Computed values

Q: What does HSE06 (relaxed in HSE06) give for a-In-Ga-Zn-O (In:Ga:Zn = 5:1:6) containing an H_i defect (162-atom model no. 2, EF = E_CBM, chemical potential from ½H2) (remark: a learned potential made the glass; not checked against measurements; includes a lasting rearrangement of the glass)?
A: The formation energy at the most stable site (charge -1, as a hydroxyl beside two trapped electrons) is -0.14 eV.

Task: estimate the hybrid DFT (HSE06) result for O-vacancy defect in amorphous In2O3 (180-atom model no. 2, EF = E_CBM, chemical potential from ½O2) (remark: a learned potential made the glass; not checked against measurements).
Answer: formation energy at the most stable site (charge +2) 0.67 eV

Task: estimate the DFT (r2SCAN) result for O vacancy in amorphous In–Ga–Zn–O with a cation ratio In:Ga:Zn of 1:1:4 (156-atom model no. 4, EF = E_CBM, chemical potential from ½O2) (remark: a learned potential made the glass; not checked against measurements).
Answer: formation energy at the most stable site (charge +2) 2.20 eV

Task: estimate the HISS result for an O vacancy in amorphous In-Ga-Zn oxide (In:Ga:Zn = 2:3:1) (174-atom sample no. 2, Fermi level at the conduction band minimum, against ½O2) (remark: a learned potential made the glass; not checked against measurements; corrected for the glass's own relaxation).
Answer: formation energy at the most stable site (charge +2) 2.53 eV

Q: What does hybrid DFT (HSE06) give for an O vacancy in amorphous In-Zn oxide (In:Zn = 1:3) (153-atom sample no. 2, Fermi level at the conduction band minimum, against ½O2) (remark: a learned potential made the glass; not checked against measurements; corrected for the glass's own relaxation)?
A: The formation energy at the most stable site (charge +2) is 1.57 eV.

Q: What does hybrid DFT (HSE06) give for a-In-Ge-O (In:Ge = 5:1) containing an H_i defect (sample-averaged, EF = CBM, ½H2 reference) (remark: a learned potential made the glass; not checked against measurements)?
A: The formation energy at the most stable site (charge +1) is -1.41 eV and the formation energy at the most stable site (charge -1, counting only the hydride at -1) is 1.05 eV.